Computed values

With hybrid DFT (HSE06), we obtain for Be on Ga's site next to a vacancy of Ga in wurtzite GaN (P63mc) (in its lowest form at each charge) (remark: the spin is unsure; not checked against measurements) a transition level above valence band (-1/-2) of 1.74 eV, a pressure coefficient of the transition level's height above the valence band (-1/-2) of 2 meV/GPa and a pressure coefficient of the transition level's depth below the conduction band (-1/-2) of 36 meV/GPa.
Calculations on the ligand transfer F* + BF2Cl → Cl* + BF3, which hands Cl to a top Hf atom (originally bonded to 6 F) on (100) HfF4 (surface area of 1.52 nm² per cell) with ωB97M-V//r²SCAN+rVV10 (remark: r2SCAN+rVV10 missed its lab check on barriers; a more strongly bound state lies off this path) yield an overall barrier (largest rise from any state to a later one, desorption included) of 0.42 eV.
Calculations on the reaction Ga(CH3)3(g) → Ga(CH3)2* + CH3* (dissociative adsorption; Ga(CH3)2 goes to the Bi atom and CH3 to the Ga atom) at two bonded surface atoms (bare Ga and bare Bi) on clean GaAs (110) facet (A = 1.35 nm² per surface cell) with transition-state theory on ωB97M-V//r²SCAN+rVV10 (remark: r2SCAN+rVV10 missed its lab check on barriers; a barrierless path may exist; this method's largest rise lies between other states) yield a log10 of the rate constant of crossing the barrier in s⁻¹ (from the adsorbed state, 400 °C) of 11.5, a log10 of the rate constant of crossing the barrier in s⁻¹ (from the adsorbed state, 550 °C) of 11.8 and a log10 of the rate constant of crossing the barrier in s⁻¹ (from the adsorbed state, 700 °C) of 11.9.
With RPBE, we obtain for Co at the Rh/TaN coincidence phase boundary, (111) plane of Rh against the N-terminated (0001) plane of WC-type TaN (A = 1.00 nm² per solute, coincidence lattice of 16:13 surface meshes, azimuthal rotation 13.9°, TaN strained by 1.5% and 1.5%) (remark: the same calculation in r2SCAN missed its lab check; an idealized interface, with no sites tried inside the TaN; the fracture surfaces are metastable) a Rice-Wang change in the work of separation per solute atom (negative if embrittling) (solute on the TaN fracture surface) of 0.36 eV.
With LAK on r²SCAN geometries, we obtain for an O atom (bonded to 4 Zn; 3.82 Å from the defect) at an O vacancy (charge +2; the missing O was bonded to 4 Zn; nearest metals Zn at 2.1 Å, Zn at 2.6 Å, Zn at 2.7 Å, Zn at 2.8 Å and Zn at 3.4 Å) in amorphous Ga-Zn oxide (Ga:Zn = 1:5) (remark: such values missed their lab check; a learned potential made the glass) a quadrupole coupling C_Q of ¹⁷O of -2.87 MHz.
Calculations on a silver adatom on iron (100) with RPBE (remark: the same calculation in r2SCAN+rVV10 missed its lab check on metal adatoms) yield an adsorption energy from the free atom (negative if bound) of -2.091 eV.
Calculations on a ZrSSe/SnSe2 van der Waals bilayer sliding from AbC AcB to AbC BaC stacking, upper ZrSSe layer with S facing SnSe2, Se facing vacuum and Zr in between (registry given bottom first, anions in caps, strained to a shared lattice constant a) with DFT (LDA) (remark: not checked against measurements) yield a lattice constant of 3.713 Å, a change in the electrostatic potential step (vacuum above minus below) of -18.1 mV, a switchable 2D polarization (half the magnitude of the change in the vertical dipole per area) of 0.080 pC/m, a sliding barrier (out of AbC BaC stacking) of 24.53 meV per unit cell, a sliding barrier per area (out of AbC BaC stacking) of 2.055 meV/Å² and a sliding barrier (out of AbC AcB stacking) of 4.70 meV per unit cell.
With LDA on r²SCAN+rVV10 geometries, we obtain for a slab of Pca2_1 Hf0.5Zr0.5O2(111) in contact on both sides with the (111) surface of short-circuited platinum electrodes (6 cation planes thick, ordered alloy, fcc Pt strained to fit the film, abrupt single-domain model, polarization counted from cubic fluorite, with 1 O added for each outermost cation at its top interface) (remark: not checked against measurements; an electrode reconstructed; an energy is sensitive to the k-mesh) an energy difference between the polarities (polarized up minus down) of -0.31 J/m².
Calculations on an O atom (bonded to 1 In and 3 Zn at 1.87 to 2.27 Å) in amorphous In-Ga-Zn-O (In:Ga:Zn = 5:1:6) (defect-free, melt-quenched sample 5) with r²SCAN with semicore states (remark: such values missed their lab check; a learned potential made the glass) yield a quadrupole coupling C_Q of ¹⁷O of 2.53 MHz.
With LAK on r²SCAN geometries, we obtain for a Ga atom (bonded to 4 O; 3.57 Å from the defect) at interstitial H (charge +1; as a hydroxyl; nearest metals Ga at 2.4 Å, Zn at 2.6 Å, In at 3.0 Å, Ga at 3.1 Å and Zn at 3.3 Å) in amorphous In-Ga-Zn-O (In:Ga:Zn = 1:3:2) (remark: such values missed their lab check; a learned potential made the glass) a quadrupole coupling C_Q of ⁷¹Ga of -20.6 MHz.
Calculations on a Ge vacancy in α-quartz germania (P3_121) (total magnetization (μB): 0 for q = 0, 1 for q = -1, metastable minimum for q = -1) with r²SCAN + one-dimensional multiphonon theory with HSE06 coupling (remark: one charge is never the lowest (negative U); from an extrapolated curve; such values missed their lab check badly, and real capture can be far faster) yield a direct multiphonon capture cross-section at 300 K (electron capture at charge 0) of 8e-19 cm².
With optB88-vdW//rev-vdW-DF2, we obtain for the reaction Si3H8* → SiH3SiH2* + SiH3* on Si-terminated tetragonal MoSi2(112) precovered with 4.0 N(CH3)2 per nm² (1.24 nm² cell) (remark: the same calculation in rev-vdW-DF2 missed its lab check on clean surfaces' barriers; only an estimate, as no saddle converged) an activation barrier from the adsorbed reactant of 1.71 eV, an energy of the transition state relative to the gas-phase reactant of 1.10 eV and an energy of the transition state less that on the clean surface, both relative to the gas of 1.11 eV.